Simulation summary

1. C12H18O4 (space group P-1, no. 2): r²SCAN+rVV10 nearest-neighbour bond length d(H–O) 1.01 angstrom, nearest-neighbour bond length d(C–H) 1.09 angstrom, nearest-neighbour bond length d(C–O) 1.21 angstrom
2. sodium silver yttrium fluoride (Na2AgYF6) (space group P21/c, no. 14): r²SCAN nearest-neighbour bond length d(Y–F) 2.17 angstrom, nearest-neighbour bond length d(Ag–F) 2.22 angstrom, nearest-neighbour bond length d(Na–F) 2.25 angstrom
3. yttrium iridium silicide (Y3Ir2Si4) (space group C2/m, no. 12): r²SCAN nearest-neighbour bond length d(Ir–Si) 2.31 angstrom, nearest-neighbour bond length d(Y–Si) 3.08 angstrom, nearest-neighbour bond length d(Y–Ir) 3.09 angstrom
4. lithium silver uranium chloride (LiAgUCl6) (space group P-31c, no. 163): r²SCAN+U nearest-neighbour bond length d(Li–Cl) 2.59 angstrom, nearest-neighbour bond length d(U–Cl) 2.64 angstrom, nearest-neighbour bond length d(Ag–Cl) 2.77 angstrom
5. ReO3F (space group P2/c): r²SCAN+rVV10 nearest-neighbour bond length d(Re–O) 1.68 angstrom, nearest-neighbour bond length d(Re–F) 2.14 angstrom
6. scandium rhodium germanide (Sc2Rh3Ge5) (space group Cmc21, no. 36): r²SCAN nearest-neighbour bond length d(Rh–Ge) 2.40 angstrom, nearest-neighbour bond length d(Sc–Rh) 2.72 angstrom, nearest-neighbour bond length d(Sc–Ge) 2.81 angstrom
7. ordered Ba3Sr0.25Ca0.75Ru2O9 (space group P-3m1, no. 164): r²SCAN nearest-neighbour bond length d(Ru–O) 1.87 angstrom, nearest-neighbour bond length d(Ca–O) 2.24 angstrom, nearest-neighbour bond length d(Sr–O) 2.39 angstrom, nearest-neighbour bond length d(Ba–O) 2.78 angstrom
8. K2AtBr (space group R-3m, no. 166): r²SCAN+rVV10 nearest-neighbour bond length d(K–Br) 3.32 angstrom, nearest-neighbour bond length d(K–At) 3.55 angstrom
9. Fe5O3F7 (space group C2, no. 5): r²SCAN+U nearest-neighbour bond length d(Fe–O) 1.83 angstrom, nearest-neighbour bond length d(Fe–F) 1.97 angstrom
10. intermetallic Ti3Nb3Sn2 (space group R32, no. 155): r²SCAN nearest-neighbour bond length d(Ti–Nb) 2.63 angstrom, nearest-neighbour bond length d(Ti–Sn) 2.92 angstrom
11. SrCm2O4 (space group Cmcm, no. 63): r²SCAN dNN(Cm–O) 2.27 angstrom, nearest-neighbour bond length d(Sr–O) 2.45 angstrom
12. BiCr2GeO8 (space group Cmmm, no. 65): r²SCAN+U nearest-neighbour bond length d(Ge–O) 1.88 angstrom, nearest-neighbour bond length d(Cr–O) 1.92 angstrom, nearest-neighbour bond length d(Bi–O) 2.05 angstrom
13. ScSe2S (space group Cmcm, no. 63): r²SCAN+rVV10 nearest-neighbour bond length d(Sc–S) 2.62 angstrom, Se–Se nearest-neighbor distance 2.65 angstrom
14. gadolinium tin selenide (Gd4SnSe3) (space group I4/mmm, no. 139): r²SCAN+rVV10 nearest-neighbour bond length d(Gd–Se) 2.92 angstrom, nearest-neighbour bond length d(Gd–Sn) 2.96 angstrom
15. Pb4Pt2Sb2O13 (space group Imm2, no. 44): r²SCAN nearest-neighbour bond length d(Sb–O) 1.98 angstrom, nearest-neighbour bond length d(Pt–O) 2.01 angstrom, nearest-neighbour bond length d(Pb–O) 2.29 angstrom
16. intermetallic Mg6Ir5Cu (space group Cmmm, no. 65): r²SCAN nearest-neighbour bond length d(Mg–Ir) 2.65 angstrom, nearest-neighbour bond length d(Mg–Cu) 2.68 angstrom
17. Ti4W2Si3C3 (space group C2/c): r²SCAN nearest-neighbour bond length d(W–C) 2.06 angstrom, nearest-neighbour bond length d(Ti–C) 2.11 angstrom, nearest-neighbour bond length d(W–Si) 2.59 angstrom
18. intermetallic Pd5AuIn6 (space group Cmmm, no. 65): r²SCAN nearest-neighbour bond length d(Pd–In) 2.78 angstrom, nearest-neighbour bond length d(Au–In) 2.85 angstrom
19. C9H8N2O6 (space group P-1, no. 2): r²SCAN+rVV10 nearest-neighbour bond length d(H–O) 0.99 angstrom, nearest-neighbour bond length d(H–N) 1.02 angstrom, nearest-neighbour bond length d(C–H) 1.08 angstrom, nearest-neighbour bond length d(O–N) 1.22 angstrom, nearest-neighbour bond length d(C–O) 1.23 angstrom, C–C nearest-neighbor distance 1.38 angstrom
20. SrHf(AsO4)2 (space group P-3, no. 147): r²SCAN nearest-neighbour bond length d(As–O) 1.65 angstrom, nearest-neighbour bond length d(Hf–O) 2.05 angstrom, nearest-neighbour bond length d(Sr–O) 2.72 angstrom
21. intermetallic Y2Pt9Cu (space group P4/mmm, no. 123): r²SCAN nearest-neighbour bond length d(Pt–Cu) 2.72 angstrom, Pt–Pt nearest-neighbor distance 2.72 angstrom, nearest-neighbour bond length d(Y–Pt) 2.86 angstrom
22. intermetallic Zr4Rh3Pt (space group Pm, no. 6): r²SCAN nearest-neighbour bond length d(Zr–Rh) 2.62 angstrom, nearest-neighbour bond length d(Zr–Pt) 2.72 angstrom
23. intermetallic Pd2MnAl (space group P4/mmm, no. 123): r²SCAN nearest-neighbour bond length d(Pd–Al) 2.67 angstrom, nearest-neighbour bond length d(Pd–Mn) 2.67 angstrom
24. intermetallic Nd3Tl (space group Pm-3m, no. 221): r²SCAN Nd–Nd nearest-neighbor distance 3.53 angstrom, nearest-neighbour bond length d(Nd–Tl) 3.53 angstrom
25. rubidium silver rhenium bromide (RbAgReBr6) (space group P-31c, no. 163): r²SCAN+rVV10 nearest-neighbour bond length d(Re–Br) 2.52 angstrom, nearest-neighbour bond length d(Ag–Br) 2.85 angstrom, nearest-neighbour bond length d(Rb–Br) 3.35 angstrom
26. Y2PtAg3 (space group Pmm2): r²SCAN Ag–Ag nearest-neighbor distance 2.66 angstrom, nearest-neighbour bond length d(Pt–Ag) 2.71 angstrom, nearest-neighbour bond length d(Y–Pt) 2.95 angstrom, nearest-neighbour bond length d(Y–Ag) 3.06 angstrom
27. intermetallic NbMoSn4 (space group I4/mcm, no. 140): r²SCAN nearest-neighbour bond length d(Nb–Mo) 2.81 angstrom, nearest-neighbour bond length d(Mo–Sn) 2.90 angstrom
28. yttrium indium telluride (YInTe2) (space group C2/m, no. 12): r²SCAN+rVV10 nearest-neighbour bond length d(Y–Te) 3.07 angstrom, nearest-neighbour bond length d(In–Te) 3.16 angstrom
29. Tl2CeCu2Se4 (space group C2/m): r²SCAN+rVV10 nearest-neighbour bond length d(Cu–Se) 2.44 angstrom, nearest-neighbour bond length d(Ce–Se) 2.85 angstrom, nearest-neighbour bond length d(Tl–Se) 3.24 angstrom
30. C13H11CdCl2NO5 (space group P21, no. 4): r²SCAN+rVV10 nearest-neighbour bond length d(Cd–O) 2.33 angstrom, nearest-neighbour bond length d(Cd–Cl) 2.56 angstrom
31. titanium niobium antimonide (Ti5NbSb2) (space group P-4m2, no. 115): r²SCAN Ti–Ti nearest-neighbor distance 2.60 angstrom, nearest-neighbour bond length d(Ti–Nb) 2.61 angstrom, nearest-neighbour bond length d(Ti–Sb) 2.91 angstrom
32. intermetallic MgTa3Fe8 (space group P3m1, no. 156): r²SCAN Fe–Fe nearest-neighbor distance 2.39 angstrom, nearest-neighbour bond length d(Ta–Fe) 2.81 angstrom, nearest-neighbour bond length d(Mg–Fe) 2.84 angstrom